DFT results

compound & symmetry & functional & result \\
\hline
rhombohedral Ba$_{4}$N$_{2}$ClF & R-3m, No. 166 & r²SCAN+rVV10 & m$_{e}$* in the ab plane 0.57 m0; electron effective mass along the c axis 0.67 m0 \\
orthorhombic Nb$_{3}$Bi$_{5}$O$_{15}$ & Pnc2, No. 30 & r²SCAN+rVV10 & electron effective mass along the c axis 0.58 m0; effective mass of electrons along the crystallographic b axis 0.59 m0 \\
rhombohedral SnRh$_{2}$MgO$_{6}$ & R3, No. 146 & r²SCAN & m$_{e}$* in the ab plane 1.4 m0; electron effective mass along the c axis 2.5 m0 \\
monoclinic CrTlLi$_{2}$F$_{6}$ & C2/c, No. 15 & r²SCAN+U & electron effective mass at 10° from [101] 1.9 m0; electron effective mass at 8° from [10−1] 5.9 m0; effective mass of electrons along the crystallographic b axis 7.0 m0 \\
triclinic C$_{32}$H$_{32}$N$_{2}$O$_{2}$ & P-1, No. 2 & r²SCAN+rVV10 & effective mass of electrons along the crystallographic b axis 0.40 m0; effective mass of electrons at an angle of 8° to the crystallographic c axis 22 m0 \\
triclinic MoCr$_{14}$O$_{24}$ & P-1, No. 2 & r²SCAN+U & electron effective mass at 4° from the b axis 25 m0 \\
AgTa3O8 & Ibam & r²SCAN & electron effective mass m$_{e}$* along the a direction 0.54 m0; electron effective mass along the c axis 1.7 m0; effective mass of electrons along the crystallographic b axis 4.6 m0 \\
triclinic KBr$_{4}$ & P-1, No. 2 & r²SCAN+rVV10 & effective mass of electrons at an angle of 12° to the crystallographic c axis 0.38 m0; electron effective mass at 18° from the b axis 0.93 m0; electron mass in a direction 17° away from the perpendicular to the b–c plane 11 m0 \\
(NH4)2InF5 & C2/c & r²SCAN+rVV10 & effective mass of electrons at an angle of 3° to the crystallographic c axis 0.55 m0; electron mass in a direction 3° away from the perpendicular to the b–c plane 0.62 m0; effective mass of electrons along the crystallographic b axis 0.63 m0 \\
CaCrF5 & P21/c & r²SCAN+U & electron effective mass along the c axis 0.68 m0; effective mass of electrons along the crystallographic b axis 36 m0 \\
orthorhombic Ag$_{2}$NdTlS$_{3}$ & Pnma, No. 62 & r²SCAN & effective mass of electrons along the crystallographic b axis 0.26 m0; electron effective mass along the c axis 1.4 m0; electron effective mass m$_{e}$* along the a direction 2.9 m0 \\
triclinic C$_{17}$H$_{13}$BF$_{2}$N$_{2}$O & P-1, No. 2 & r²SCAN+rVV10 & electron effective mass along a direction 9° from [100] 20 m0; electron effective mass at 17° from [1−1−1] 24 m0 \\
rhombohedral magnesium sulfide (MgS) & R3m, No. 160 & r²SCAN & m$_{e}$* in the ab plane 0.29 m0; electron effective mass along the c axis 0.28 m0 \\
monoclinic InTl$_{3}$Li$_{2}$Br$_{6}$ & C2/m, No. 12 & r²SCAN+rVV10 & effective mass of electrons at an angle of 6° to the crystallographic c axis 0.43 m0; effective mass of electrons along the crystallographic b axis 0.48 m0; electron mass in a direction 6° away from the perpendicular to the b–c plane 0.56 m0 \\
monoclinic TlK$_{5}$F$_{6}$ & C2/m, No. 12 & r²SCAN & m$_{e}$* (6° from c*) 0.88 m0; electron effective mass along a direction 6° from [100] 1.2 m0; effective mass of electrons along the crystallographic b axis 1.2 m0 \\
monoclinic SnGe$_{3}$Se$_{4}$ & Pm, No. 6 & r²SCAN+rVV10 & m$_{e}$* (9° from c*) 0.29 m0; electron effective mass along a direction 9° from [100] 0.47 m0; effective mass of electrons along the crystallographic b axis 0.99 m0 \\